Computed values

compound, space group, method, result
TiAl₂CaO₆, "C2/c, no. 15", r²SCAN, absolute value of eQV_zz/h at the aluminum nucleus 3.89 MHz; highest zero-field quadrupole resonance frequency of the Al nuclei 1.14 MHz; Vzz at the Ti nucleus -8.93 ×10²¹ V/m²; (Vxx − Vyy)/Vzz at the Ti site 0.39; absolute value of eQV_zz/h at the titanium nucleus 53.4 MHz; highest zero-field quadrupole resonance frequency of the Ti nuclei 11.3 MHz
NbInB₂O₆, "Pmn2₁, no. 31", r²SCAN, absolute value of eQV_zz/h at the niobium nucleus 23.8 MHz; highest zero-field quadrupole resonance frequency of the Nb nuclei 3.95 MHz; Vzz at the B nucleus 2.54 ×10²¹ V/m²; (Vxx − Vyy)/Vzz at the B site 0.27; absolute value of eQV_zz/h at the boron nucleus 2.49 MHz; highest zero-field quadrupole resonance frequency of the B nuclei 1.26 MHz
KNbI3Cl3, R3m, r2SCAN+rVV10, absolute value of eQV_zz/h at the niobium nucleus 0.134 MHz; highest zero-field quadrupole resonance frequency of the Nb nuclei 0.022 MHz; Vzz at the I nucleus 27.6 ×10²¹ V/m²; (Vxx − Vyy)/Vzz at the I site 0.31; absolute value of eQV_zz/h at the iodine nucleus 460 MHz; highest zero-field quadrupole resonance frequency of the I nuclei 135 MHz
Mo₃RbTe₃, "P6₃/m, no. 176", r2SCAN+rVV10, absolute value of eQV_zz/h at the molybdenum nucleus 3.67 MHz; highest zero-field quadrupole resonance frequency of the Mo nuclei 1.06 MHz; Vzz at the Te nucleus -18.2 ×10²¹ V/m²; (Vxx − Vyy)/Vzz at the Te site 0.75
PdCoTa, "C2/m, no. 12", r²SCAN, absolute value of eQV_zz/h at the cobalt nucleus 5.76 MHz; highest zero-field quadrupole resonance frequency of the Co nuclei 1.23 MHz; Vzz at the Pd nucleus -3.60 ×10²¹ V/m²; (Vxx − Vyy)/Vzz at the Pd site 0.48; absolute value of eQV_zz/h at the palladium nucleus 57.4 MHz; highest zero-field quadrupole resonance frequency of the Pd nuclei 16.5 MHz
RbCrUO₆(OH)·H₂O, "P2₁/c, no. 14", r²SCAN, absolute value of eQV_zz/h at the chromium nucleus 5.00 MHz; highest zero-field quadrupole resonance frequency of the Cr nuclei 2.81 MHz; Vzz at the U nucleus 99.3 ×10²¹ V/m²; (Vxx − Vyy)/Vzz at the U site 0.13
PdCaBa₃O₆, "R3̄c, no. 167", r²SCAN, absolute value of eQV_zz/h at the calcium nucleus 5.75 MHz; highest zero-field quadrupole resonance frequency of the Ca nuclei 1.23 MHz; Vzz at the O nucleus 12.3 ×10²¹ V/m²; (Vxx − Vyy)/Vzz at the O site 0.06; absolute value of eQV_zz/h at the oxygen nucleus 7.64 MHz; highest zero-field quadrupole resonance frequency of the O nuclei 2.29 MHz
Ba2InAsS5, Cmc21, r2SCAN+rVV10, absolute value of eQV_zz/h at the indium nucleus 105 MHz; highest zero-field quadrupole resonance frequency of the In nuclei 17.3 MHz
ordered UGa₁.₅Al₀.₅, "P6₃/mmc, no. 194", r²SCAN, absolute value of eQV_zz/h at the aluminum nucleus 3.90 MHz; highest zero-field quadrupole resonance frequency of the Al nuclei 1.17 MHz
HfBaSi₂O₇, "C2, no. 5", r²SCAN, absolute value of eQV_zz/h at the hafnium nucleus 1296 MHz; highest zero-field quadrupole resonance frequency of the Hf nuclei 277 MHz; Vzz at the Si nucleus -2.98 ×10²¹ V/m²; (Vxx − Vyy)/Vzz at the Si site 0.83
Nb₂LaRb₂O₇Cl, "P4/mmm, no. 123", r²SCAN, absolute value of eQV_zz/h at the lanthanum nucleus 20.4 MHz; highest zero-field quadrupole resonance frequency of the La nuclei 4.37 MHz; Vzz at the Nb nucleus -4.30 ×10²¹ V/m²; (Vxx − Vyy)/Vzz at the Nb site 0.00; absolute value of eQV_zz/h at the niobium nucleus 33.3 MHz; highest zero-field quadrupole resonance frequency of the Nb nuclei 5.55 MHz
RbNaNiP2, Cmcm, r²SCAN, absolute value of eQV_zz/h at the sodium nucleus 1.40 MHz; highest zero-field quadrupole resonance frequency of the Na nuclei 0.712 MHz; Vzz at the Ni nucleus -3.58 ×10²¹ V/m²; (Vxx − Vyy)/Vzz at the Ni site 0.59; absolute value of eQV_zz/h at the nickel nucleus 14.0 MHz; highest zero-field quadrupole resonance frequency of the Ni nuclei 7.40 MHz
TiIr2Cu, P4/mmm, r²SCAN, absolute value of eQV_zz/h at the copper nucleus 7.33 MHz; highest zero-field quadrupole resonance frequency of the Cu nuclei 3.67 MHz
In₂MgSe₂S₂, "R3̄m, no. 166", r2SCAN+rVV10, absolute value of eQV_zz/h at the sulfur nucleus 20.0 MHz; highest zero-field quadrupole resonance frequency of the S nuclei 10.0 MHz
GaNi₁₄As, "P4/mmm, no. 123", r²SCAN, absolute value of eQV_zz/h at the arsenic nucleus 7.13 MHz; highest zero-field quadrupole resonance frequency of the As nuclei 3.57 MHz
Co2Te2BrCl, Pmm2, r2SCAN+rVV10, absolute value of eQV_zz/h at the chlorine nucleus 19.5 MHz; highest zero-field quadrupole resonance frequency of the Cl nuclei 10.2 MHz
ordered Ta₀.₅Nb₂.₅Sb, "P4̄m2, no. 115", r²SCAN, absolute value of eQV_zz/h at the antimony nucleus 12.0 MHz; highest zero-field quadrupole resonance frequency of the Sb nuclei 3.24 MHz
Sn₂PtPdSr, "I4̄m2, no. 119", r²SCAN, absolute value of eQV_zz/h at the palladium nucleus 27.9 MHz; highest zero-field quadrupole resonance frequency of the Pd nuclei 8.36 MHz; Vzz at the Sn nucleus 9.94 ×10²¹ V/m²; (Vxx − Vyy)/Vzz at the Sn site 0.33
PaCuCsTe₃, "Cmcm, no. 63", r2SCAN+rVV10, absolute value of eQV_zz/h at the copper nucleus 2.36 MHz; highest zero-field quadrupole resonance frequency of the Cu nuclei 1.22 MHz
HfTlCsCl₆, "P3̄1c, no. 163", r2SCAN+rVV10, absolute value of eQV_zz/h at the chlorine nucleus 11.9 MHz; highest zero-field quadrupole resonance frequency of the Cl nuclei 6.06 MHz
PdMnAsO₆, "C2/c, no. 15", r2SCAN+U, absolute value of eQV_zz/h at the arsenic nucleus 52.8 MHz; highest zero-field quadrupole resonance frequency of the As nuclei 26.7 MHz
In₂HgICl, "C2/m, no. 12", r2SCAN+rVV10, absolute value of eQV_zz/h at the chlorine nucleus 1.87 MHz; highest zero-field quadrupole resonance frequency of the Cl nuclei 0.936 MHz
MnMg₃S₄, "P4̄3m, no. 215", r²SCAN, absolute value of eQV_zz/h at the manganese nucleus 0.088 MHz; highest zero-field quadrupole resonance frequency of the Mn nuclei 0.026 MHz; Vzz at the S nucleus 1.18 ×10²¹ V/m²; (Vxx − Vyy)/Vzz at the S site 0.00; absolute value of eQV_zz/h at the sulfur nucleus 1.98 MHz; highest zero-field quadrupole resonance frequency of the S nuclei 0.992 MHz
SrCu(HF2)F4, P-1, r²SCAN, absolute value of eQV_zz/h at the copper nucleus 129 MHz; highest zero-field quadrupole resonance frequency of the Cu nuclei 64.6 MHz; Vzz at the H nucleus 0.74 ×10²¹ V/m²; (Vxx − Vyy)/Vzz at the H site 0.10; absolute value of eQV_zz/h at the hydrogen nucleus 0.051 MHz; highest zero-field quadrupole resonance frequency of the H nuclei 0.040 MHz